[r²SCAN] YRhIrGa2 (space group I-4m2): elastic constant (C11) = 204 GPa, elastic constant (C12) = 109 GPa, elastic constant (C13) = 106 GPa, elastic constant (C33) = 206 GPa, elastic constant (C44) = 45.7 GPa, elastic constant (C66) = 82.5 GPa
[HSE] AgMnCrS4 (silver manganese chromium sulfide) (space group Imma): theoretical gap of one spin = 1.74 eV
[r²SCAN] Sc2TaCo2 (space group Immm): states at the Fermi level per eV per atom of its element (Sc 3d) = 0.43, states at the Fermi level per eV per atom of its element (Ta 5d) = 0.76, states at the Fermi level per eV per atom of its element (Co 3d) = 0.49
[r²SCAN+rVV10] ordered MgSe0.75S0.25 (space group R3m): mean Bader basin volume (Mg) = 6.7 Å³, mean Bader basin volume (Se) = 44.5 Å³, mean Bader basin volume (S) = 40.9 Å³
[r²SCAN] Ca-Ag-Al compound Ca3Ag2Al4 (space group C2/m): volume = 22.7 Å³ per atom
[r²SCAN+rVV10] SbKrF7 (space group P2_1/c): energy above hull = 0.0 meV/atom, cohesive energy = 2.71 eV/atom, density = 4.01 g/cm³, formation energy with spin-orbit coupling = -1.705 eV/atom
[r²SCAN] Sc6ZnAs2 (scandium zinc arsenide) (space group P-62m): wavelength (dip in reflectance) = 460 nm, reflectance (dip in reflectance) = 33 %
[HSE] Na2ZnF5 (sodium zinc fluoride) (space group Immm): theoretical least direct gap = 0.48 eV
[r²SCAN+rVV10] Rb2TlCaBr5 (rubidium thallium calcium bromide) (space group P4/mmm): formation energy = -1.80 eV per atom
[r²SCAN+rVV10] TlSrSCl (space group R3m): volume = 30.3 Å³ per atom
[r²SCAN] Zr6NiAs2 (zirconium nickel arsenide) (space group P-62m): permittivity at 633 nm (ε1) = 2.2, permittivity at 633 nm (ε2) = 20
[r²SCAN+rVV10] C10H12ClNO3 (space group P2_1): elastic constant (C11) = 25.3 GPa, elastic constant (C12) = 10.5 GPa, elastic constant (C13) = 14.7 GPa, elastic constant (C22) = 15.7 GPa, elastic constant (C23) = 11.0 GPa, elastic constant (C33) = 33.0 GPa
[r²SCAN+rVV10] CsK5O2I2 (space group Cmmm): electrons per atom (filled shells, Cs 5p) = 5.9, band centre from the valence band top (filled shells, Cs 5p) = -9.23 eV, electrons per atom (filled shells, K 3p) = 6.0, band centre from the valence band top (filled shells, K 3p) = -14.37 eV, electrons per atom (filled shells, O 2p) = 5.4, band centre from the valence band top (filled shells, O 2p) = -0.67 eV
[r²SCAN+rVV10] SnS (space group P212121): hole mass (along c) = 0.44 m_e, hole mass (along a) = 1.0 m_e, hole mass (along b) = 1.3 m_e [measured: SnS (orthorhombic, Pnma): hole mass 0.95 m_e (density-of-states), hole mass 0.2 m_e (single crystal, in the basal plane, infrared free-carrier reflection)]
[r²SCAN shifted to the HSE06 gap] LiCa3OsO6 (lithium calcium osmium oxide) (space group R-3c): refractive index at 589 nm (across c) = 2.22, refractive index at 589 nm (along c) = 2.29
[r²SCAN+rVV10] La4PtSeS2 (space group P2/m): elastic constant (C46) = 13.0 GPa
[r²SCAN] Sr-Ca-Pt-Ag compound Sr2Ca6PtAg (space group Fm-3m): plasma frequency = 3.30 eV, rms Fermi velocity = 5.10 ×10⁵ m/s, resistivity times mean free path = 24.7 ×10⁻¹⁶ Ω m², spin polarisation of current = -8 %
[r²SCAN] Fe-Al compound Fe5Al3 (space group Cmmm): absorption of a small sphere in water (400 to 700 nm) = 18 μm²/μm³, absorption of a small sphere in water (700 to 1350 nm) = 7.9 μm²/μm³
[r²SCAN] DyCr2Ge2 (dysprosium chromium germanide) (space group I4/mmm): reflectance (450 nm) = 39 %, reflectance (550 nm) = 53 %, reflectance (633 nm) = 50 %, reflectance (650 nm) = 49 %
[r²SCAN] Ti2Ni9Pd (space group P4/mmm): mean Bader basin volume (Ti) = 8.8 Å³, mean Bader basin volume (Ni) = 11.8 Å³, mean Bader basin volume (Pd) = 14.7 Å³
[r²SCAN+rVV10] C10H10Cl10Cu3N2 (space group P-1): hole mass (at 6° from the normal to the bc plane) = 41 m_e
[r²SCAN+rVV10] Ag(AsF6)2 (space group P-1): hole mass (at 9° from a) = 17 m_e, hole mass (at 14° from the normal to the ac plane) = 48 m_e
[r²SCAN+U] Mn3Cr3V2O16 (manganese chromium vanadium oxide) (space group P1): elastic constant (C24) = -1.1 GPa, elastic constant (C25) = 0.2 GPa, elastic constant (C26) = 3.3 GPa, elastic constant (C34) = -1.4 GPa, elastic constant (C35) = -3.1 GPa, elastic constant (C36) = 1.6 GPa
[r²SCAN] SrMnPoO6 (space group P312): Curie Weiss temperature = -58 K